At the r2SCAN+rVV10 + harmonic transition-state theory on rescaled r2SCAN geometries and vibrations level, diffusion of interstitial carbon in Ta5N6 (P6_3/mcm) (stable site: C in place of N, N pushed out, fastest path inside the (001) plane, 1 bar partial pressure of both CH4 and H2, dilute, no compound forming) (remark: not checked against measurements; the real crystal is probably full of vacancies, unlike this ideal one) shows a base-10 logarithm of the permeability in atoms per meter per second at 100 °C of -77.7, a base-10 logarithm of the permeability in atoms per meter per second at 400 °C of -30.4 and a base-10 logarithm of the permeability in atoms per meter per second at 800 °C of -8.2. According to r2SCAN+rVV10 + harmonic transition-state theory on rescaled r2SCAN geometries and vibrations, diffusion of interstitial iodine in IrSi (Pnma) (kick-out configuration with I in place of Si at the energy minimum, transport along the fastest axis [001], HI/H2 atmosphere with 1 bar of each gas, hypothetical dilute solution with no compound forming) (remark: not checked against measurements; the lowest interstitial has a host atom off its site, which may take a high barrier to reach; the small cell strains the interstitial, raising its energy; the small cell strains the saddle, raising its energy; one saddle of the network is mostly a move of host atoms, with an assumed prefactor; a lower path may have been missed; reaching this path from the most stable site may cost more) has a base-10 logarithm of the permeability in atoms per meter per second at 100 °C of -103.2, a base-10 logarithm of the permeability in atoms per meter per second at 400 °C of -49.8 and a base-10 logarithm of the permeability in atoms per meter per second at 800 °C of -24.9. At the RPBE + harmonic transition-state theory on rescaled r2SCAN geometries and vibrations level, Cl migration by the interstitial mechanism in Ti2AlC (P63/mmc) (in the fastest direction, within the (001) plane, under 1 bar each of HCl and H2, as if the solution stayed dilute and no compound formed) (remark: not checked against measurements; one saddle of the network is mostly a move of host atoms, with an assumed prefactor; a lower path may have been missed) shows a base-10 logarithm of the permeability in atoms per meter per second at 100 °C of -24.8, a base-10 logarithm of the permeability in atoms per meter per second at 400 °C of -5.9 and a base-10 logarithm of the permeability in atoms per meter per second at 800 °C of 3.0. According to r2SCAN+rVV10 + harmonic transition-state theory on rescaled r2SCAN geometries and vibrations, diffusion of interstitial sulfur in CoSi (P2_13) (p(S2) = 1 bar, dilute-solution approximation, compound formation neglected) (remark: not checked against measurements; the small cell strains the interstitial, raising its energy; the small cell strains the saddle, raising its energy) has a base-10 logarithm of the permeability in atoms per meter per second at 100 °C of -75.1, a base-10 logarithm of the permeability in atoms per meter per second at 400 °C of -34.4 and a base-10 logarithm of the permeability in atoms per meter per second at 800 °C of -15.5. At the RPBE + harmonic transition-state theory on rescaled r2SCAN geometries and vibrations level, diffusion of interstitial fluorine in Ta2C (P-3m1) ((001) in-plane, fastest direction overall, F2 gas at 1 bar, extrapolated from infinite dilution assuming no compound forms) (remark: not checked against measurements; one saddle of the network is mostly a move of host atoms, with an assumed prefactor; beyond the dilute limit, so only a formal value) shows a base-10 logarithm of the permeability in atoms per meter per second at 100 °C of -0.4. At the r2SCAN + harmonic transition-state theory on rescaled RPBE geometries and vibrations level, diffusion of interstitial carbon in Co (P6_3/mmc) (ferromagnetic, along the fastest direction, in the (001) plane, CH4 and H2 partial pressures of 1 bar each, assuming a dilute solution and no compound formation) (remark: the same calculation in RPBE missed its lab check on diffusivities; this functional tends to overestimate metals' moments) shows a base-10 logarithm of the permeability in atoms per meter per second at 100 °C of -16.5, a base-10 logarithm of the permeability in atoms per meter per second at 400 °C of 3.6 and a base-10 logarithm of the permeability in atoms per meter per second at 800 °C of 13.1. According to PBEsol + harmonic transition-state theory on rescaled r2SCAN geometries and vibrations, diffusion of interstitial chlorine in Ni2Al3 (P-3m1) (fastest diffusion direction, in the (001) plane, p(HCl) = p(H2) = 1 bar, assuming a dilute solution and no compound formation) (remark: not checked against measurements; the lowest interstitial has a host atom off its site, which may take a high barrier to reach; in the undisturbed crystal it would dissolve less, bind to vacancies much more strongly and perhaps move faster; one hop wasn't confirmed by a DFT saddle, so a barrier may be higher; reaching this path from the most stable site may cost more) has a base-10 logarithm of the permeability in atoms per meter per second at 100 °C of -29.7, a base-10 logarithm of the permeability in atoms per meter per second at 400 °C of -8.6 and a base-10 logarithm of the permeability in atoms per meter per second at 800 °C of 1.2. At the r2SCAN+rVV10 + harmonic transition-state theory on rescaled r2SCAN geometries and vibrations level, diffusion of interstitial carbon in V2N (P-31m) (kick-out path with C replacing lattice N, fastest axis [001], CH4 and H2 partial pressures of 1 bar each, dilute limit, compound formation neglected) (remark: not checked against measurements; the lowest interstitial has a host atom off its site, which may take a high barrier to reach; in the undisturbed crystal it would dissolve less, bind to vacancies more strongly and perhaps move faster; one saddle of the network is mostly a move of host atoms, with an assumed prefactor) shows a base-10 logarithm of the permeability in atoms per meter per second at 100 °C of -17.5.